First-principles data

Crystal, Symmetry, System, Functional, Remark, Result
surface decomposition of SiHI2* to SiHI* + I* on the Si termination of NiSi2(111), -, -, RPBE//rev-vdW-DF2, -, barrier height from the adsorbed reactant to the transition state 0.66 eV
Mo(NH2)F6* dissociation to Mo(NH2)F5* and F* on the Mo/N termination of β-Mo2N(001), -, -, optB88-vdW//rev-vdW-DF2, this method puts whole depositions too far uphill, ΔE_rxn (species adsorbed separately) -0.97 eV
reaction Ti(CH3CH(CH3)O)4* + H* → Ti(CH3CH(CH3)O)3* + CH3CH(CH3)OH* on Si-terminated C49-TiSi2(021) (axes a < c < b), -, -, harmonic transition-state theory on optB88-vdW//rev-vdW-DF2, "the same calculation in rev-vdW-DF2 missed its lab check on barriers; the saddle is only one stage's, and another may be higher; a lower path, on which other bonds change too, may exist; DFT didn't follow the whole path", "log10 of the forward rate constant in site⁻¹ s⁻¹ at 200 °C and unit coverages -8.3; log10 of the forward rate constant in site⁻¹ s⁻¹ at 300 °C and unit coverages -4.4; log10 of the forward rate constant in site⁻¹ s⁻¹ at 400 °C and unit coverages -1.7; log10 of the reverse rate constant in s⁻¹ at 300 °C, per site at unit coverages 2.3"
cyclo-CH2CH2CH2CH2CH2 adsorbed on the Al/Ni-terminated NiAl(110) surface, -, -, detailed balance with unit sticking on optB88-vdW//rev-vdW-DF2, the same calculation in rev-vdW-DF2 missed its lab check on binding energies, log10 of the desorption rate constant in s⁻¹ at 200 °C 10.8; log10 of the desorption rate constant in s⁻¹ at 300 °C 11.5; log10 of the desorption rate constant in s⁻¹ at 400 °C 12.0
β-Si3N4(0001) with 6.0 NH2 and 6.0 NH per nm², -, "reaction N-H* + SiH2I2 → N-SiHI2* + H2 (first ligand exchange), 1.50 nm² cell", HSE06-D3(BJ)//r2SCAN+rVV10, -, "theoretical thin-slab band gap including surface states before the reaction 4.14 eV; pre-reaction HOMO level of the slab relative to E_vac -4.87 eV; lowest unoccupied orbital energy of the unreacted slab on the vacuum scale -0.73 eV; theoretical band gap E_g of the thin slab with surface states at the transition-state geometry 3.69 eV; theoretical HOMO–LUMO gap of the thin slab after reaction (including surface states, any gaseous by-product removed) 3.86 eV; vacuum-aligned highest occupied eigenvalue of the slab in the final state without any gas-phase product -5.53 eV"
H_Ir defect 2.2 Å below the Ir(111) surface, -, "H sits at the side of the vacancy, whose formation is included", RPBE on rescaled rev-vdW-DF2 geometries, the same calculation in rev-vdW-DF2 missed its lab check on pure metals, "substitution energy (H taken from gaseous ½ H2, Ir returned to solid Ir) 1.30 eV; E_segr from a like site at 4.4 Å depth to this site (negative if exothermic) -0.71 eV"
gaseous Zr(OtBu)4⁻, -, "doublet, anion of: tetrakis(tert-butoxo)zirconium", ωB97X-D3(BJ), the ion is at best metastable, central atom–ligand distance d(Zr–O) 2.033 angstrom; smallest oxygen–zirconium–oxygen angle 92 deg; largest ∠O–Zr–O 159 deg
gas-phase silylation reaction WF6 + SiH2Cl2 → W(SiHCl2)F5 + HF, -, -, r2SCAN-D4//ωB97X-D3(BJ), not checked against measurements, enthalpic barrier at 298 K from infinitely separated reactants along the singlet reaction path 202.7 kJ/mol
ZnInGaO4 (IGZO), #160, "Nb on the Zn site, ordered cell, defect charge +3, defect density 1e20 cm⁻³, scattering by free carriers not included", r2SCAN + T-matrix and Boltzmann transport, "this method missed its lab check on dopants that give free carriers; the defect's scattering is probably a little low; the real, disordered material conducts heat much less well", κ_lat perpendicular to c at 300 K 19.4 W/m·K; κ_ph(300 K) along c 14.1 W/m·K
Ca4Ge3Ni4, #63, "r2SCAN-relaxed structure, a < b < c", HSE06 + Boltzmann transport with a constant mean free path, not checked against measurements, "relative resistivity change in a transverse magnetic field (orbital effect, averaged over three axes, B times mean free path of 100 T nm) 3.8 %; relative resistivity change in a transverse magnetic field (orbital effect, averaged over three axes, B times mean free path of 1000 T nm) 74 %; longitudinal orbital magnetoresistance Δρ/ρ at Bℓ = 100 T nm, averaged over three axes 2.8 %; longitudinal orbital magnetoresistance Δρ/ρ at Bℓ = 1000 T nm, averaged over three axes 34 %"
a shorted capacitor of polar (Pca21) Hf0.5Zr0.5O2 (001) between Co-ended CoSi2(001) electrodes, -, "8 cation planes thick, ordered alloy, fluorite-type CoSi2 strained to fit the film, abrupt single-domain model, polarization counted from cubic fluorite, polarized from bottom to top, with one O moved from the film's outermost layer into the electrode at the top interface, one per 53 Å², neutral cell, planes counted from the interface that the polarization points away from", r2SCAN+rVV10, not checked against measurements; the electrode is strained by up to 5.1%, LDOS at E_F (cation plane 7) 0.012 per eV per cation; LDOS at E_F (cation plane 8) 0.15 per eV per cation
TiSi, Pnma, "jump of one host Ti atom into a neighboring Ti vacancy, 3.23 Å jump with fractional vector 0.15, 0.5, 0.5", PBEsol, not checked against measurements, migration energy E_m 3.54 eV
Bi4I, #12, "r²SCAN geometry, b < c < a setting", r²SCAN, "without dispersion, so weakly bound layers or chains may lie too far apart", v_F (Fermi-surface average) 4.72 ×10⁵ m/s
splitting of a free ScCl3(PH3) molecule into neutral ScCl2(PH3) and Cl fragments, -, -, r2SCAN-D4//ωB97X-D3(BJ), not checked against measurements, bond dissociation energy at 0 K 5.28 eV
interstitial O at the hcp Ru (12 -10 -2 3)/(-4 -6 10 13) asymmetric 53° boundary, -, "number 12 of 161 candidate sites, most stable first, ranked by a machine-learned force field, solute areal density 0.77 nm⁻²", RPBE, not checked against measurements; it moved off that site as it relaxed, "binding energy relative to the solute's most stable bulk Ru site, negative when bound -2.37 eV"
the gas-phase dissociation Si(SiH3)F2 → Si(SiH3)F + F, -, -, PBE0-D3(BJ)//ωB97X-D3(BJ), not checked against measurements, bond dissociation energy at 0 K 5.41 eV
Cu(111) (clean surface), -, "reaction AlHMe2 → AlHMe* + Me* (AlHMe2 = hydridodimethylaluminium), simulation cell cross-section 0.88 nm²", optB88-vdW//r2SCAN+rVV10, r2SCAN+rVV10 missed its lab check on barriers, activation barrier from the adsorbed state 0.63 eV; ΔE_TS (vs. separated reactants) -0.74 eV
cubic ReO3, Pm-3m, r2SCAN structure, HSE06, -, "ρ₀ × λ, isotropic constant electron mean free path 12.9 ×10⁻¹⁶ Ω m²"
the reaction CH3CH* → CH2CH* + H* on Al/Sc-terminated Al3Sc(111), -, -, r2SCAN+rVV10//rev-vdW-DF2, not checked against measurements, ΔE_rxn (species adsorbed separately) 0.58 eV
"bare, unpassivated NiSi(010) (space group No. 62, Pnma setting, b shortest)", -, "Si atom (bonded to O and 3 C) of intact adsorbed SiMe3(OMe), adsorption density 0.89 nm⁻²", r2SCAN ΔSCF on r2SCAN+rVV10 geometries, "not checked against measurements; the thin slab distorts; the surface is metastable, as it has a lower form", "initial-state part of the Si 2p3/2 shift (relative to Si bonded to O and 3 C in gaseous SiMe3(OMe), after adding the adsorbate-free surface's work function) 2.29 eV"
Ce-doped rutile TiO2 (2 Ce replacing Ti in 8 formula units), -, "one quasi-random supercell, fully relaxed lattice, P1 symmetry, parent rutile axes a ≤ b", LDA, "the same calculation in r2SCAN+rVV10 missed its lab check; the rutile cell is partly reconstructed; the cell is polar, so this may be a frozen ferroelectric's response; undoped rutile TiO2 comes out much too soft", soft-mode frequency (E ∥ a) 140 1/cm; soft-mode frequency along the b axis 140 1/cm; soft-mode frequency along the c axis 277 1/cm; Δε_soft/ε_ion along a 0.17; fraction of the b-axis ionic permittivity due to the soft mode 0.17; proportion of the ionic dielectric response along c arising from the soft phonon 0.18
Al3Ru2, #139, off-center substitutional N at the Ru site, RPBE + defect scattering theory, not checked against measurements, direction-averaged residual resistivity per atomic percent in the dilute limit 52.8 μΩ cm per at.%
zinc-blende CdS, F-43m, F on S's site, HSE06, this method missed its lab check, "maximum stable charge state, q_max 1 e; minimum stable charge state 0.00 e"
first transition state in the aqueous cleavage of the Si-O bond of Si((CH2)3NH2)(OH)2-OSiH3 (a cluster model of a low-k film or a silane's monolayer) by OH⁻, -, "3 further explicit waters, etchant at 1 mol/L, associative path; at this point: Si-O forms", ωB97M-V/SMD//B3LYP-D4, -, Wiberg bond index (WBI) for the Si-O bond to the departing group 0.63; net atomic charge of the silicon centre from intrinsic atomic orbitals 1.77 e; net atomic charge of the leaving O from IAO population analysis -1.03 e; Wiberg bond index (WBI) for the incipient Si–O bond 0.21